Computed values

According to r2SCAN meta-GGA, MnAg$_{3}$Au$_{12}$ in P4/mmm has a ⟨V$_{Bader}$⟩(Mn) of 11.1 Å^3, a ⟨V$_{Bader}$⟩(Ag) of 15.2 Å^3 and a ⟨V$_{Bader}$⟩(Au) of 18.4 Å^3.